First-principles data

When tetragonal Ce-Ru-Ag compound CeRu2Ag in P4/mmm is calculated with GGA-PBE, the calculated band gap is 0.0 eV. We ran derived from VASP (r2SCAN) and from the RPA on formation and cohesion (on r2SCAN's orbitals) on WC-type VN in P-6m2 and found that its excess of the RPA's formation energy over the functional's is 0.18 eV per atom.